1. intermediate in the aqueous cleavage of the Si-O bond of Si(OSiH3)(CH3)2-OSiH3 (a cluster model of a low-k organosilicate) by HF, 3 further explicit waters, etchant at 1 mol/L, associative path; at this point: adduct: B3LYP-D4/C-PCM Si-O distance (bond to the leaving group) 1.713 Å, Si-F distance (new bond) 1.783 Å, angle between the new bond and the bond to the leaving group 87 degrees
2. unsupported 6-cation-layer HfO₂ (001) slab cleaved from the monoclinic P21/c phase, 2×1 cell, bare, doped with 2 Gd for Hf and 1 O vacancy per 53 Å² cell, dopants in the second cation layer: r2SCAN on r2SCAN+rVV10 geometries (remark: the same calculation in r2SCAN+rVV10 missed its lab check; includes a move of the O vacancy to the surface; the doped film is only metastable with the dopants in the middle) segregation energy from the film's middle (negative if favorable) -0.420 eV per Gd
3. alpha-quartz O₂Si (space group P3₂21), carbon–gallium complex (CSi–GaSi), charge 0, spin 1/2, about C1 symmetry, nucleus: O with 1 Si at 1.66 Å, with the most spin: r2SCAN on HSE06 geometries quadrupole coupling eQVzz/h of ¹⁷O -15.6 MHz, net spin on the atom (in its Voronoi cell) 0.906 electrons
4. neutral H atom interacting with a neutral Mo atom in vacuum, lowest electronic state found, relative to the separated-atom limit: scalar-relativistic PBE0 (remark: not checked against measurements) interaction energy (0.05 Å apart) 8004.4 eV, interaction energy (0.07 Å apart) 5010.8 eV, interaction energy (0.1 Å apart) 2933.9 eV, interaction energy (0.125 Å apart) 2036.2 eV, interaction energy (0.15 Å apart) 1478.0 eV, interaction energy (0.2 Å apart) 861.2 eV
5. clean (111) surface of Rh, reaction NMe2* + H* → HNMe2 (ligand's removal by adsorbed hydrogen; following HNMe2 → NMe2* + H*), A = 0.99 nm² per surface cell: RPBE//r2SCAN+rVV10 (remark: not checked against measurements; a higher saddle may lie on the way; its electronic state is in doubt; r2SCAN+rVV10's magnetism here may be an artefact) activation barrier 0.93 eV, reverse barrier (from the adsorbed products) 1.30 eV, overall barrier (largest rise from any state to a later one, desorption included) 0.93 eV
6. Al₃Zr₄ (space group P6/mmm), oxygen interstitial defect (Oᵢ): LAK + defect scattering theory (remark: not checked against measurements) residual resistivity in the dilute limit (averaged over directions) 19.6 μΩ cm per at.%
7. gaseous GaMe2(acac), name: (acetylacetonato)dimethylgallium: binary-encounter-Bethe (BEB) theory on Hartree-Fock orbitals with an ωB97M-V threshold (remark: not checked against measurements) peak total electron-impact ionization cross section 22.1 Å², electron energy at the peak of the ionization cross section 81 eV
8. bare Mo(110), reaction Mo(cht)(CO)3 → Mo(cht)(CO)2* + CO* (Mo(cht)(CO)3 = tricarbonyl(cycloheptatriene)molybdenum) at a full inhibitor layer of acetylacetone (enol) (bound by Hacac → C5H7O2* + ½ H2; 3.3 per nm²), 1.54 nm² cell: r2SCAN+rVV10 (remark: not checked against measurements; from a constrained structure, not a true saddle) transition-state energy (relative to the separated reactants) 3.12 eV, activation barrier (from the adsorbed state) 3.81 eV, shift of the transition-state energy by the inhibitor (inhibited less uninhibited surface, each at its best site) 8.73 eV
9. ZrCp(NMe2)3 adsorbed on bare monoclinic HfO2(-111), molecular adsorbate, areal density 0.76 nm⁻²: HSE06-D3//r2SCAN+rVV10 (remark: not checked against measurements) adsorption energy (negative if bound) -3.30 eV
10. an O vacancy near the interface of Si4O5N2 on Si(001), 4.7 Å into the amorphous Si4O5N2 from interface 1, total charge 0, reaction: among the atoms of Si-Si + a free H atom, a step that forms Si-H: HSE (remark: one path at one site in one model; a more direct path may be much lower; the start was held apart, and is no minimum; a doubtful saddle; no saddle lies above both ends; not checked against measurements) forward barrier 0.00 eV
11. zinc-blende ZnSe (space group F-43m), Hf on Zn's site: r²SCAN (remark: the spin is unsure) unpaired electrons (charge +2) 0.0, unpaired electrons (charge +1) 1
12. the transition state of the gas-phase reaction Ru(EtCp)(dmpd) + Si(OH)4 → Ru(OSi(OH)3)(dmpd) + EtCpH, singlet path; second reactant: a molecular model of a silanol, in a model with no Si-H; surface modeled: silica; EtCpH: 1-ethylcyclopentadiene, dmpd: 2,4-dimethylpentadienyl: ωB97X-D3(BJ) Ru-C distance (breaking bond) 2.27 Å, Ru-C Mayer bond order (breaking bond) 1.16, H-O distance (breaking bond) 1.25 Å, H-O Mayer bond order (breaking bond) 0.35, Ru-O distance (forming bond) 2.06 Å, Ru-O Mayer bond order (forming bond) 0.34
13. SiCl₂I₂ on CsCl-structured RuSi(110), mixed Ru/Si termination: optB88-vdW//rev-vdW-DF2 (remark: the same calculation in rev-vdW-DF2 missed its lab check; some starts fell apart, so it may be short-lived) adsorption energy (negative if bound) -1.09 eV, formation energy (against HCl(g), SiH4(g), HI(g) and H2(g)) -4.04 eV
14. HfCl₄ on the fluorinated (001) surface of monoclinic ZrO₂ carrying 7.5 bridging F atoms per nm², molecular adsorbate, areal density 0.93 nm⁻²: RPBE-D3//r2SCAN+rVV10 (remark: not checked against measurements) adsorption energy (negative if bound) -1.60 eV
15. F-adsorbed fcc Ir(100), 1 F atom per simulation cell, surface unit cell of area 118 Å²: LAK + Boltzmann transport (remark: the same calculation in r2SCAN missed its lab check) diffuseness 1 - p of electron scattering (share of drift momentum lost, 0 if specular) 0.380, added resistivity times thickness per surface of a thick film 2.85 μΩ cm nm, diffuse-scattering cross-section per defect 13.5 Å², rise in resistivity times thickness over the clean surface's, scaled to one defect per nm² 1.01 μΩ cm nm
16. the first transition state in the aqueous cleavage of the Si-H bond of Si(SiH3)F2-H (a cluster model of silicon) by HF, 3 further explicit waters, etchant at 1 mol/L, associative path; at this point: Si-F forms and H transfer: B3LYP-D4/C-PCM Si-H distance (bond to the leaving group) 1.470 Å, magnitude of the imaginary frequency 48 cm-1, Si-F distance (forming bond) 2.507 Å, angle between the forming bond and the bond to the leaving group 74 degrees
17. neutral Na atom interacting with a neutral Ge atom in vacuum, CM-frame energies, classical scattering off the repulsive wall of the lowest electronic state found: scalar-relativistic r2SCAN (remark: not checked against measurements) momentum-transfer cross section (at 100 eV) 2.86 Å², momentum-transfer cross section (at 300 eV) 1.70 Å², momentum-transfer cross section (at 1000 eV) 0.817 Å², momentum-transfer cross section (at 3000 eV) 0.372 Å²
18. gaseous Hf(NEtMe)4⁺, doublet, cation of: tetrakis(ethylmethylamido)hafnium (TEMAH): ωB97X-D3(BJ) Hirshfeld charge on the Hf atom 0.69 e, least positive Hirshfeld charge on one ethylmethylamido ligand -0.03 e, most positive Hirshfeld charge on one ethylmethylamido ligand 0.40 e, Hirshfeld spin population on the Hf atom 0.01, lowest Hirshfeld spin population on one ethylmethylamido ligand 0.01, highest Hirshfeld spin population on one ethylmethylamido ligand 0.93
19. t-phase Hf₀.₅Zr₀.₅O₂ (space group P42/nmc) with 12.5 cation% Al and 6.25 cation% W, zero external stress, random alloy modelled by one Hf₁₃Zr₁₃Al₄W₂O₆₄ SQS: HSE (remark: the same calculation in r2SCAN+rVV10 missed its lab check; the tetragonal cell is distorted, and is tetragonal only on average) mean static permittivity (at fixed strain) 33.0, lowest principal static permittivity (at fixed strain) 18.0, middle principal static permittivity (at fixed strain) 30.3, highest principal static permittivity (at fixed strain) 50.8
20. the reaction WOCl3* → WOCl2* + Cl* on Si-terminated tetragonal WSi2(112): harmonic transition-state theory on RPBE//rev-vdW-DF2 log10 of the backward rate constant in s⁻¹ (300 °C, per site at unit coverages) 2.7
21. gaseous PCl2(NEtMe)⁻, doublet, anion of: dichloro(ethylmethylamino)phosphine: ωB97X-D3(BJ) Hirshfeld charge on the P atom 0.12 e, least positive Hirshfeld charge on one Cl atom -0.51 e, most positive Hirshfeld charge on one Cl atom -0.42 e, Hirshfeld charge on the ethylmethylamido ligand -0.19 e, Hirshfeld spin population on the P atom 0.73, lowest Hirshfeld spin population on one Cl atom 0.04
22. an adatom of Ni on free-standing monolayer 1T-PtSe2: r2SCAN+rVV10 with spin–orbit coupling (remark: such values missed their lab check) transition level above valence band (0/-1) 1.25 eV, transition level below conduction band (0/-1) 0.14 eV, transition level relative to the vacuum level (0/-1) -4.50 eV
23. BN (space group F-43m), tin replacing nitrogen at the intrinsic stacking fault on the (111) plane, defect charge of -1: r²SCAN Bader charge of Sn (on the site nearest the fault plane) 0.55 e, distance from Sn to its nearest atom (on the site nearest the fault plane) 1.931 Å, Bader charge of Sn (far from the fault) 0.56 e, distance from Sn to its nearest atom (far from the fault) 1.923 Å
24. NPd₂ (space group Pnnm): r2SCAN+rVV10//rev-vdW-DF2 (remark: not checked against measurements; counts from a falsely ferromagnetic state of an element; has imaginary modes) harmonic free energy of formation at 200 °C (from solid Pd and N2 gas at 1 bar) 0.660 eV/atom, harmonic free energy of formation at 300 °C (from solid Pd and N2 gas at 1 bar) 0.677 eV/atom, harmonic free energy of formation at 400 °C (from solid Pd and N2 gas at 1 bar) 0.694 eV/atom